Computed values

compound & space group & case & functional & result \\
\hline
Ag2 Cl8 Na1 U1 & No. 2 & - & r2SCAN+U shifted to the HSE06 gap & absorption coefficient at 589 nm from direct transitions 6.3 per μm \\
La2 O2 Te1 & No. 139 & - & GW (G0W0 from r2SCAN) & theoretical Eg^dir 3.54 eV; theoretical SOC-corrected band gap 3.09 eV; theoretical lowest direct energy gap with spin–orbit effects 3.28 eV \\
B1 Ba1 O4 Sb1 & No. 62 & antisite Ba on the Sb sublattice & r2SCAN with HSE06 band edges & (3+/-) CTL above the VBM 1.50 eV; (3+/-) CTL below the CBM 3.33 eV \\
BiVO2(SeO3)2 & P21/c & on the r2SCAN structure & G0W0 from r2SCAN, plus r2SCAN's shift by spin-orbit coupling & theoretical Eg^dir 4.24 eV \\